Computed values

Task: estimate the r2SCAN result for AuSb$_2$O$_6$ [P2$_1$/c].
Answer: elastic shear modulus 69.1 GPa, modulus of elasticity 181 GPa, Poisson's coefficient ν 0.31, mass per unit volume 8.03 g/cm³, bulk modulus B 154 GPa and universal anisotropy index A^U 1.1

Task: estimate the r2SCAN result for MgZn$_2$F$_6$ [P-31m].
Answer: elastic shear modulus 45.4 GPa, modulus of elasticity 119 GPa, Poisson's coefficient ν 0.31, mass per unit volume 4.48 g/cm³, bulk modulus B 104 GPa and universal anisotropy index A^U 0.39

Q: What does r2SCAN give for Ni$_2$Cu [I4/mmm]?
A: The elastic shear modulus is 86.7 GPa, the modulus of elasticity is 227 GPa, the Poisson's coefficient ν is 0.31, the mass per unit volume is 9.26 g/cm³, the bulk modulus B is 198 GPa and the universal anisotropy index A^U is 0.94.

Task: estimate the r2SCAN result for TiRhAl [P-62m].
Answer: elastic shear modulus 70.1 GPa, modulus of elasticity 185 GPa, Poisson's coefficient ν 0.32, mass per unit volume 6.58 g/cm³, bulk modulus B 171 GPa and universal anisotropy index A^U 0.20

Q: What does r2SCAN+rVV10 give for Ba$_2$AgBi$_3$ [Pmm2]?
A: The elastic shear modulus is 7.2 GPa, the modulus of elasticity is 20.4 GPa, the Poisson's coefficient ν is 0.40, the mass per unit volume is 7.64 g/cm³, the bulk modulus B is 32.9 GPa and the universal anisotropy index A^U is 19.

Task: estimate the r2SCAN result for Zr$_3$Ru [Immm].
Answer: elastic shear modulus 59.8 GPa, modulus of elasticity 154 GPa, Poisson's coefficient ν 0.28, mass per unit volume 7.74 g/cm³, bulk modulus B 119 GPa and universal anisotropy index A^U 0.26

Task: estimate the r2SCAN result for K$_3$PO$_4$ [Pnma].
Answer: elastic shear modulus 21.2 GPa, modulus of elasticity 54.5 GPa, Poisson's coefficient ν 0.29, mass per unit volume 2.63 g/cm³, bulk modulus B 42.6 GPa and universal anisotropy index A^U 0.23
Experiment gives it a density of 2.564 g/cm³ (orthorhombic, 290 K, listed as specific gravity).

Q: What does r2SCAN give for YAlGe$_2$ [I4/mmm]?
A: The elastic shear modulus is 45.4 GPa, the modulus of elasticity is 111 GPa, the Poisson's coefficient ν is 0.22, the mass per unit volume is 5.36 g/cm³, the bulk modulus B is 64.6 GPa and the universal anisotropy index A^U is 0.35.

Q: What does r2SCAN give for BaSrPt$_8$B$_2$ [P6/mmm]?
A: The elastic shear modulus is 49.9 GPa, the modulus of elasticity is 136 GPa, the Poisson's coefficient ν is 0.36, the mass per unit volume is 14.7 g/cm³, the bulk modulus B is 166 GPa and the universal anisotropy index A^U is 0.32.

Task: estimate the r2SCAN result for Ag$_9$InAl$_2$ [P4/mmm].
Answer: elastic shear modulus 24.6 GPa, modulus of elasticity 68.3 GPa, Poisson's coefficient ν 0.39, mass per unit volume 9.17 g/cm³, bulk modulus B 103 GPa and universal anisotropy index A^U 5.4

Q: What does r2SCAN+rVV10 give for BaAl4Se7 [Pc]?
A: The elastic shear modulus is 17.7 GPa, the modulus of elasticity is 45.5 GPa, the Poisson's coefficient ν is 0.29, the mass per unit volume is 4.22 g/cm³, the bulk modulus B is 35.0 GPa and the universal anisotropy index A^U is 0.88.

Q: What does r2SCAN give for SrLa$_3$Pt$_8$ [R3m]?
A: The elastic shear modulus is 58.7 GPa, the modulus of elasticity is 156 GPa, the Poisson's coefficient ν is 0.33, the mass per unit volume is 14.3 g/cm³, the bulk modulus B is 150 GPa and the universal anisotropy index A^U is 0.17.